{"compound": "ordered Sr0.5Ca0.5O", "space_group": "P4/mmm, No. 123", "method": "WC", "remark": "doubtful: it includes the strain energy of another functional's geometry", "mixing energy relative to SrO and CaO in the Fm-3m structure [meV per atom]": 50.19}
{"compound": "AlBN2", "space_group": "Pm, No. 6", "system": "+1% axial strain in the [100] direction", "method": "rVV10", "average volume per atom [Å³/atom]": 9.9}
{"compound": "Ta3MoGa2C2", "space_group": "P3m1", "method": "SOGGA", "average volume per atom [Å³/atom]": 13.7}
{"compound": "Sr2SeH2", "space_group": "P-3m1, No. 164", "method": "PBEsol", "total (electronic + ionic) dielectric constant": 9.6}